We ran optB86b-vdW on r²SCAN geometries on vacancy-mediated Rh diffusion in IrAl (space group #221) (replacing iridium, with an iridium-site vacancy as its partner) (remark: the same calculation in r2SCAN missed its lab check; an upper bound) and found that its activation energy of diffusion at a fixed vacancy concentration is 4.56 eV.